crystal; symmetry; case; theory; remark; result
anatase-phase TiO2 with tantalum substituting for 4 of the titanium atoms and 1 titanium vacancy in 12 formula units; -; relaxed to zero stress, lowest-energy configuration sampled, SG P1, axes as in ideal anatase, a ≤ b; r²SCAN+rVV10; not checked against measurements; "lattice parameter a 3.836 Å; lattice parameter b 3.853 Å; c-axis lattice constant 9.504 Å; cell volume per formula unit 35.12 Å³; maximum angular distortion of the unit cell from 90° 0.2 deg"
gaseous HfCl2Br2; -; name: dibromodichlorohafnium; binary-encounter-Bethe (BEB) theory on Hartree-Fock orbitals with an ωB97M-V threshold; "not checked against measurements; Hartree-Fock's electronic state may differ from DFT's"; "100 eV total electron ionisation (EI) cross-section 15.9 Å²; 200 eV total electron ionisation (EI) cross-section 12.2 Å²; 500 eV total electron ionisation (EI) cross-section 7.00 Å²; 1000 eV total electron ionisation (EI) cross-section 4.20 Å²"
an O vacancy holding two H in amorphous In-Ga-Zn oxide (In:Ga:Zn = 3:1:2); -; -; DD-PBE0; "a learned potential made the glass; not checked against measurements; in r2SCAN it would probably ionise first at some sites; a larger cell would probably lower r2SCAN's barrier at most sites"; standard deviation among sites of the lowest energy barrier for two metal-bonded hydrogen atoms to combine into H2 in a single hop (charge 0) 0.18 eV
amorphous HfO2 with 6.7 OH per nm²; -; "reaction O-H* + Hf(OtBu)4 → O-Hf(OtBu)3* + tBuOH (Hf(OtBu)4 = tetrakis(tert-butoxo)hafnium) at a full inhibitor layer of butanethiol (bound by BuSH + OH* → C4H9S* + H2O; 3.3 per nm²), 1.19 nm² cell, gas at 10 Pa"; transition-state theory on r²SCAN+rVV10; "not checked against measurements; a surface atom is drawn up, over an unknown barrier; an unconfirmed saddle; one patch of a glass that a learned potential made; with estimated vibrations"; "lg(k_rev/s⁻¹), T = 250 °C 9.9; log10 of the reaction probability per impingement at T = 250 °C -16.1"
quartz (silica); P3221, No. 154; nitrogen interstitial (N_i), charge -2, spin 1/2, about C1 symmetry, nucleus: O with 2 Si at 1.60 Å, 2.87 Å from the atom with the most spin; DD-PBE0 on HSE06 geometries; this charge is never the stable one; "¹⁷O A_iso -3.40 MHz; ¹⁷O anisotropic HFCC A_aniso (A∥ = A_iso + 2A_aniso) -1.24 MHz; ¹⁷O quadrupole coupling constant -5.83 MHz; net spin within the atom's Voronoi cell 0.007 electrons"
ZB indium phosphide; -; complex formed by a substitutional oxygen impurity at the phosphorus site and a phosphorus antisite on the indium site (O_P–P_In), global-minimum configuration found for each charge state; hybrid DFT (HSE06); -; "(+3/+1) charge transition level above the VBM at -1.5% hydrostatic volume change 0.099 eV; (+3/+1) charge transition level above the VBM at +1.5% hydrostatic volume change 0.297 eV; thermodynamic transition level +3/+1 above the valence band edge for -2% biaxial strain on (001), in the most stable defect orientation 0.011 eV; thermodynamic transition level +3/+1 above the valence band edge for +2% biaxial strain on (001), in the most stable defect orientation 0.200 eV; (+3/+1) charge transition level above the VBM at -1% strain under uniaxial stress along [110], most favorable defect orientation 0.094 eV; (+3/+1) charge transition level above the VBM at +1% strain under uniaxial stress along [110], most favorable defect orientation 0.174 eV"
gas-phase dissociation BH3(NCMe) → BH3 + MeCN; -; NCMe: acetonitrile; CCSD(T)//ωB97X-D3(BJ); not checked against measurements; ΔE_diss(0 K) 0.79 eV
gas-phase reaction ZrCl2(NH2)2 → ZrCl(NH2)2 + Cl; -; -; ωB97M-V//PBE0-D3(BJ); not checked against measurements; "bond dissociation enthalpy at 298 K 495.8 kJ/mol; ΔG_rxn at 298 K and 1 bar 457 kJ/mol; ΔG_rxn at 500 K and 1 bar 430 kJ/mol; ΔG_rxn at 700 K and 1 bar 404 kJ/mol"